Within r²SCAN+rVV10, Si2Cl6 adsorbed on a full inhibitor layer of aniline (bound by aniline → C6H6N* + ½ H2; 4.5 per nm²), less one molecule per cell, on pristine TiN(100) (1.78 nm² cell) (remark: not checked against measurements; it binds more strongly between the inhibitors) is found to have a molecular adsorption energy (negative if bound) of -0.55 eV. Within transition-state theory on HSE06-D3(BJ)//r²SCAN+rVV10, Hf(NO3)4 adsorbed on a full inhibitor layer of bis(dimethylamino)dimethylsilane (bound by SiMe2(NMe2)2 + H* → SiC4H12N* + C2H7N; 1.7 per nm²) on OH-terminated amorphous HfO2 (6.7 OH nm⁻²) (1.19 nm² cell, gas at 10 Pa) (remark: not checked against measurements; one patch of a glass that a learned potential made; with estimated vibrations) is found to have a log10 of the equilibrium fractional coverage by the intact molecule, ignoring reactions (250 °C) of -8.4. Within transition-state theory on r²SCAN+rVV10, tricarbonyl(trimethylenemethane)ruthenium adsorbed on hexagonal-phase La2O3(0001) hydroxylated to 10.0 OH groups/nm² (1.20 nm² cell, gas at 10 Pa) (remark: not checked against measurements; includes a rearrangement of the surface; the slab has a lower form; the surface has many forms, and lower ones may exist) is found to have a log10 of the equilibrium fractional coverage by the intact molecule, ignoring reactions (250 °C) of -6.7. The reaction O-H* + NiCp2 → O-Ni(C5H5)* + CpH (NiCp2 = bis(cyclopentadienyl)nickel) at a full inhibitor layer of (dimethylamino)trimethylsilane (bound by SiMe3(NMe2) + H* → SiC3H9* + C2H7N; 2.8 per nm²), less one molecule per cell, on amorphous SiO2 with 4.1 OH per nm² (1.45 nm² cell) was studied in HSE06-D3(BJ)//r²SCAN+rVV10 (remark: not checked against measurements; one patch of a glass that a learned potential made; the slab has a lower form), where its transition-state energy (relative to the separated reactants) equals 0.68 eV, its activation barrier (from the adsorbed state) equals 1.44 eV, its shift of the transition-state energy by the inhibitor (inhibited less uninhibited surface, each at its best site) equals 0.54 eV, its reaction energy (from the separated reactants to the adsorbed products) equals 0.23 eV and its reaction energy (from the separated reactants to the separated products) equals 0.63 eV. The reaction Al(iBu)3 → Al(iBu)2* + iBu* (Al(iBu)3 = triisobutylaluminium) at a full inhibitor layer of butanethiol (bound by BuSH → C4H9S* + ½ H2; 5.9 per nm²) on clean molybdenum (110) surface (1.54 nm² cell, gas at 10 Pa) was studied in transition-state theory on rev-vdW-DF2//r²SCAN+rVV10 (remark: not checked against measurements; a surface atom is drawn up, over an unknown barrier; from a constrained structure, not a true saddle; its electronic state is in doubt; the final products' energy is unknown; the inhibitors move aside, over an unknown barrier; with estimated vibrations), where its log10 of the net rate per site in s⁻¹, ignoring competing reactions (150 °C) equals -96.6, its log10 of the net rate per site in s⁻¹, ignoring competing reactions (250 °C) equals -78.8 and its log10 of the net rate per site in s⁻¹, ignoring competing reactions (350 °C) equals -66.7. The reaction MoCl5 → MoCl4* + Cl* on clean ruthenium (10-10) surface (0.92 nm² cell, gas at 10 Pa) was studied in transition-state theory on rev-vdW-DF2//r²SCAN+rVV10 (remark: this method missed its lab check on sticking probabilities; its electronic state is in doubt; r2SCAN+rVV10's magnetism here may be an artefact), where its log10 of the net rate per site in s⁻¹, ignoring competing reactions (150 °C) equals 4.2, its log10 of the net rate per site in s⁻¹, ignoring competing reactions (250 °C) equals 4.1, its log10 of the net rate per site in s⁻¹, ignoring competing reactions (350 °C) equals 4.1 and its log10 of the net rate per site in s⁻¹, ignoring competing reactions (450 °C) equals 4.0. Within transition-state theory on r²SCAN+rVV10, MoO2Br2 adsorbed on a full inhibitor layer of butanethiol (bound by BuSH → C4H9S* + ½ H2; 6.1 per nm²) on clean tungsten (110) surface (1.48 nm² cell) (remark: not checked against measurements; the adsorbed precursor is ionized, so this holds only at about one per cell; with estimated vibrations) is found to have a Arrhenius activation energy of molecular desorption (400 °C) of 0.65 eV, a log10 of the prefactor of molecular desorption in s⁻¹ (400 °C) of 17.0, a log10 of the rate constant of molecular desorption in s⁻¹ (250 °C) of 10.7, a log10 of the rate constant of molecular desorption in s⁻¹ (400 °C) of 12.1 and a log10 of the rate constant of molecular desorption in s⁻¹ (550 °C) of 13.0. The reaction Ru(EtCp)2 → C14H17Ru* + H* (by C-H scission, and then H2O leaves to the gas; Ru(EtCp)2 = bis(ethylcyclopentadienyl)ruthenium) at a full inhibitor layer of 3-hexyne (bound by hexyne + H* → C6H11*; 2.7 per nm²), less one molecule per cell, on OH-terminated a-MoO3 (4.1 OH/nm²) as a model for molybdenum native oxide (1.46 nm² cell, gas at 10 Pa) was studied in transition-state theory on r²SCAN+rVV10 (remark: not checked against measurements; one patch of a glass that a learned potential made; with estimated vibrations), where its Arrhenius activation energy of desorption of the gaseous product (250 °C) equals 0.80 eV, its log10 of the prefactor of desorption of the gaseous product in s⁻¹ (250 °C) equals 12.7 and its log10 of the rate constant of desorption of the gaseous product in s⁻¹ (250 °C) equals 5.0. The reaction [C5H4N]* + Ru(tmm)(CO)3 → [C5H4N]Ru(tmm)(CO)2* + CO (Ru(tmm)(CO)3 = tricarbonyl(trimethylenemethane)ruthenium) at a full inhibitor layer of pyridine (bound by pyridine → C5H4N* + ½ H2; 4.7 per nm²) on clean copper (111) surface (1.48 nm² cell, gas at 10 Pa) was studied in transition-state theory on r²SCAN+rVV10 (remark: not checked against measurements; from a constrained structure, not a true saddle; with estimated vibrations), where its log10 of the prefactor of the reaction from the adsorbed state in s⁻¹ (250 °C) equals 12.6, its log10 of the rate constant of the reaction from the adsorbed state in s⁻¹ (250 °C) equals -21.0 and its log10 of the reaction probability per collision (250 °C) equals -34.8.